First-principles data

With r2SCAN+rVV10, we obtain for an α-In2Se3-type monolayer of GaInSe3 (Se-Ga-Se-In-Se from the bottom) (the polar form is the one with its fourfold metal below, uniform polarization reversal at fixed lattice, at the transition state) (remark: not checked against measurements) a d_min(Ga–Se) for Ga with CN = 6 of 2.52 Å, a maximum Ga–Se bond length for Ga with coordination number 6 of 2.95 Å, a d_min(In–Se) for In with CN = 4 of 2.51 Å and a maximum In–Se bond length for In with coordination number 4 of 2.62 Å.